Calculated properties

Crystal	Space group	Functional	Electron DOS mass mde [m₀]	Conduction band effective density of states Nc at room temperature [cm⁻³]	CB1–CB2 separation [eV]	Hole eff. mass [m₀]	DOS effective mass m*_DOS (holes) [m₀]	Effective DOS Nv (T = 300 K) [cm⁻³]
CaGa2Se2S2	Cccm	r2SCAN	0.44	7.4e+18	0.69	0.73	1.4	4e+19
C5H13ClN2O	P2_1	r2SCAN+rVV10	11	9.2e+20	0.00	11	15	1.5e+21